crystal; case; method; remark; result
Si nitride Si-N bond cleavage by F⁻ (Si(NH2)2F-NHSiH3 cluster, water as solvent); 3 further explicit waters, etchant at 1 mol/L, associative path; PBE0-D3(BJ)/SMD//B3LYP-D4; this method missed its lab check; "relative free energy ΔG of the adduct INT3 at 25 °C with the separated reactants as reference 36.0 kJ mol⁻¹; ΔG‡ of TS4 (H transfer) measured from the separated reactants at 25 °C 50.2 kJ mol⁻¹; ΔG(INT4) vs. separated reactants (adduct, 25 °C) 52.9 kJ mol⁻¹; Gibbs energy change from the separated reactants to the fifth transition state (Si–N bond rupture) at 25 °C 69.6 kJ mol⁻¹; ΔG(separated reactants → product complex) at 25 °C -6.6 kJ mol⁻¹"
Si-N cleavage reaction in silicon nitride wet etching by aqueous HF2⁻ (model cluster Si(NH2)2F-NHSiH3); 3 further explicit waters, etchant at 1 mol/L, associative path; r²SCAN-D4/SMD//B3LYP-D4; this method missed its lab check; "relative free energy ΔG of the adduct INT3 at 25 °C with the separated reactants as reference -9.6 kJ mol⁻¹; ΔG‡ of TS4 (H transfer) measured from the separated reactants at 25 °C 1.1 kJ mol⁻¹; ΔG(INT4) vs. separated reactants (adduct, 25 °C) 6.6 kJ mol⁻¹; Gibbs energy change from the separated reactants to the fifth transition state (Si–N bond rupture) at 25 °C 10.4 kJ mol⁻¹; ΔG(separated reactants → product complex) at 25 °C -55.7 kJ mol⁻¹"
H3PO4-aided aqueous reaction of water with the SiCN model cluster Si(CH3)(NH2)2-NHSiH3 that breaks the Si–N bond; 3 further explicit waters, etchant at 1 mol/L, associative path; ωB97M-V/C-PCM//B3LYP-D4; this method missed its lab check; "relative free energy ΔG of the adduct INT3 at 25 °C with the separated reactants as reference 3.1 kJ mol⁻¹; free energy of the Si–N bond-breaking transition state TS4 relative to the isolated reactants at 25 °C 13.4 kJ mol⁻¹; ΔG(separated reactants → product complex) at 25 °C -69.7 kJ mol⁻¹"
reaction of H2O2 with Ti(OH)3–OTi(OH)3 (model compound for TiO2) in water that cleaves the Ti–O linkage but not the reagent's O–O bond; 3 further explicit waters, etchant at 1 mol/L, a path on which the metal first binds the new group; ωB97M-V/C-PCM//B3LYP-D4; "this method missed its lab check; includes the metal's uptake of water; the metal may hold too few waters; forms with a further bridge, which can be much lower, were left out"; "Gibbs free energy at 25 °C of the 3rd intermediate (bond uncleaved, newly coordinated non-aqua ligand on the metal) minus that of the isolated reactants -39.4 kJ mol⁻¹; ΔG‡ of TS4 (H transfer) measured from the separated reactants at 25 °C 23.6 kJ mol⁻¹; Gibbs energy of the fourth intermediate relative to the separated reactants (with the bond whole and a new group other than water on the metal, 25 °C) -5.6 kJ/mol; Gibbs energy change from the separated reactants to the fifth transition state (Ti–O bond rupture) at 25 °C 22.1 kJ mol⁻¹; ΔG(separated reactants → product complex) at 25 °C 1.1 kJ mol⁻¹"
aqueous-phase rupture of the Si–O linkage in SiF3-OSi(OH)3, a cluster mimicking SiO2, by OH⁻ in the presence of N(CH3)4⁺; 3 further explicit waters, etchant at 1 mol/L, its parts already together, associative path; ωB97M-V/C-PCM//B3LYP-D4; this method missed its lab check; "relative free energy ΔG of the adduct INT3 at 25 °C with the separated reactants as reference -47.3 kJ mol⁻¹; ΔG(separated reactants → product complex) at 25 °C -97.0 kJ mol⁻¹"
cleavage of the Si–C bond in Si(OH)F2-CH3, a molecular model of low-k organosilicate glass, by the HF2⁻ ion in water; 3 further explicit waters, etchant at 1 mol/L, associative path; LC-ωPBE-D3(BJ)/SMD//B3LYP-D4; this method missed its lab check; "relative free energy ΔG of the adduct INT3 at 25 °C with the separated reactants as reference 29.7 kJ mol⁻¹; Gibbs energy of the fourth transition state relative to the separated reactants (Si-C breaks and H transfer, 25 °C) 132.7 kJ/mol; ΔG(separated reactants → product complex) at 25 °C -92.1 kJ mol⁻¹"
the aqueous cleavage of the Si-N bond of SiF3-N(SiH3)2 (a cluster model of silicon nitride) by H2PO4⁻; 3 further explicit waters, etchant at 1 mol/L, associative path; ωB97M-V/C-PCM//B3LYP-D4; this method missed its lab check; "relative free energy ΔG of the adduct INT3 at 25 °C with the separated reactants as reference -10.3 kJ mol⁻¹; ΔG‡ of TS4 (H transfer) measured from the separated reactants at 25 °C 1.4 kJ mol⁻¹; ΔG(INT4) vs. separated reactants (adduct, 25 °C) -18.4 kJ mol⁻¹; G(fifth intermediate, adduct) − G(separated reactants) at 25 °C -33.6 kJ mol⁻¹; G(TS6, Si-N breaking) − G(separated reactants) at 25 °C -26.2 kJ mol⁻¹; ΔG(separated reactants → product complex) at 25 °C -42.0 kJ mol⁻¹"
In–O bond cleavage in the In silicate cluster model [In(OH)3-OSi(OH)3]⁻ by HF2⁻ in aqueous solution; 3 further explicit waters, etchant at 1 mol/L, a path on which the metal first binds the new group; ωB97M-V/C-PCM//B3LYP-D4; "this method missed its lab check; continuum solvation is poor at so high a charge; includes the metal's uptake of water; the metal may hold too few waters; forms with a further bridge, which can be much lower, were left out"; "Gibbs free energy at 25 °C of the 3rd intermediate (bond uncleaved, newly coordinated non-aqua ligand on the metal) minus that of the isolated reactants -23.4 kJ mol⁻¹; free energy of the In–O bond-breaking transition state TS4 relative to the isolated reactants at 25 °C -18.0 kJ mol⁻¹; ΔG(separated reactants → product complex) at 25 °C -24.2 kJ mol⁻¹"
the aqueous cleavage of the Si-O bond of SiF3-OAs(OH)2 (a cluster model of arsenic-doped oxide) by water (helped by H3PO4); 3 further explicit waters, etchant at 1 mol/L, associative path; r²SCAN-D4/SMD//B3LYP-D4; this method missed its lab check; "relative free energy ΔG of the adduct INT3 at 25 °C with the separated reactants as reference 19.5 kJ mol⁻¹; ΔG(separated reactants → product complex) at 25 °C 23.1 kJ mol⁻¹"
the aqueous cleavage of the Al-O bond of Al(OH)2(H2O)-OSi(OH)3 (a cluster model of a silicate of Al) by H2O2 (keeping its O-O bond); 3 further explicit waters, etchant at 1 mol/L, a path on which the metal first binds the new group; LC-ωPBE-D3(BJ)/SMD//B3LYP-D4; "this method missed its lab check; includes the metal's uptake of water; the metal may hold too few waters; forms with a further bridge, which can be much lower, were left out"; "Gibbs free energy at 25 °C of the 3rd intermediate (bond uncleaved, newly coordinated non-aqua ligand on the metal) minus that of the isolated reactants 34.0 kJ mol⁻¹; free energy of the Al–O bond-breaking transition state TS4 relative to the isolated reactants at 25 °C 55.0 kJ mol⁻¹; ΔG(separated reactants → product complex) at 25 °C 24.1 kJ mol⁻¹"
aqueous cleavage of the Si-O bond of SiF-O at a corner of the cage Si4O6, whose other corners bear H (a cluster model of SiO2) by acid hydrolysis with H3O⁺; 3 further explicit waters, etchant at 1 mol/L, associative path; r²SCAN-D4/SMD//B3LYP-D4; "this method missed its lab check; probably too high, as the hydronium must stay beside the bond"; "relative free energy ΔG of the adduct INT3 at 25 °C with the separated reactants as reference 49.6 kJ mol⁻¹; free energy of the Si–O bond-breaking transition state TS4 relative to the isolated reactants at 25 °C 50.7 kJ mol⁻¹; ΔG(separated reactants → product complex) at 25 °C -41.3 kJ mol⁻¹"
the aqueous cleavage of the Hf-O bond of Hf(OH)3-OHf(OH)3 (a cluster model of HfO2) by H2O2 (keeping its O-O bond); 3 further explicit waters, etchant at 1 mol/L, a path on which the metal first binds the new group; r²SCAN-D4/SMD//B3LYP-D4; "this method missed its lab check; includes the metal's uptake of water; the metal may hold too few waters; forms with a further bridge, which can be much lower, were left out"; "Gibbs free energy at 25 °C of the 3rd intermediate (bond uncleaved, newly coordinated non-aqua ligand on the metal) minus that of the isolated reactants -98.3 kJ mol⁻¹; Gibbs free energy of the fourth transition state (2 H transfers) relative to the separated reactants at 25 °C -56.2 kJ mol⁻¹; Gibbs energy of the fourth intermediate relative to the separated reactants (with the bond whole and a new group other than water on the metal, 25 °C) -56.8 kJ/mol; Gibbs energy change from the separated reactants to the fifth transition state (Hf–O bond rupture) at 25 °C -49.7 kJ mol⁻¹; ΔG(separated reactants → product complex) at 25 °C -56.7 kJ mol⁻¹"